{"compound": "SnH2F2", "space_group": "P2_1, no. 4", "system": "In_Sn center, 1 out of 6", "method": "LDA", "remark": "doubtful: differences from other cells or methods may come from unequal k-meshes, smearings or other settings", "max. atomic spin moment ms [Bohr magnetons]": 0.741}
{"compound": "MoNi8", "space_group": "I4/mmm, no. 139", "system": "neutral Vac_Ni center (next to 2 Mo and 10 Ni), periodic cell with 27 atoms", "method": "PBEsol", "average DOS within approximately ±0.4 eV of the Fermi level [states/eV per atom]": 1.237}
{"compound": "Sr3BiO6", "space_group": "R-3, no. 148", "system": "Ba_Sr center (site 2 of 2), dopant: Ba, 16.7%", "method": "r2SCAN", "cell parameter a [Å]": 6.234, "cell parameter along the c axis [Å]": 14.81, "average distance from the impurity site to the 6 nearest atoms [Å]": 2.821, "relative change in volume per atom [%]": 1.118}
{"compound": "ScTaRuIr", "space_group": "F-43m, no. 216", "system": "neutral Ru_Sc center, periodic cell with 32 atoms", "method": "optB88-vdW", "average DOS within approximately ±0.4 eV of the Fermi level [states/eV per atom]": 0.710}
{"compound": "copper(II) tetracyanidoborate", "system": "P_N center (site 1 of 3) in a sheet, 1 out of 8", "method": "LDA", "remark": "doubtful", "CBM depth below vacuum [eV]": 6.0}
{"compound": "Y3Sc2AlN6", "space_group": "Cm, no. 8", "method": "SevenNet-0 (machine-learned potential)", "bulk modulus B [GPa]": 161}
{"compound": "beta-potassium tetrahydridoborate", "system": "(100) surface, 7.0 Å thick layer", "method": "SG4", "CBM depth below vacuum [eV]": 1.0}
{"compound": "MgTi3C", "space_group": "Pm-3m, no. 221", "system": "Pb_Mg center, 1 out of 7", "method": "MS0", "average DOS within approximately ±0.4 eV of the Fermi level [states/eV per atom]": 0.578}
{"compound": "PdCuBr6", "space_group": "C2/m, no. 12", "system": "atomically thin sheet, 1 layer thick", "method": "r2SCAN+D3(BJ)", "CBM depth below vacuum [eV]": 6.0}
{"compound": "ZrSeTe", "space_group": "P21/m", "method": "rVV10", "enthalpy of formation [eV/atom]": -1.1}
{"compound": "rock-salt chromium(III) nitride", "system": "Mg_Cr center, 1 out of 16", "method": "PBEsol", "remark": "not the ground state", "cell parameter a [Å]": 4.063, "average distance from the impurity site to the 6 nearest atoms [Å]": 2.082}
{"compound": "Cs2InCl5", "space_group": "I4mm", "method": "WC", "remark": "doubtful: it includes the strain energy of another functional's geometry", "enthalpy of formation [eV/atom]": -1.7}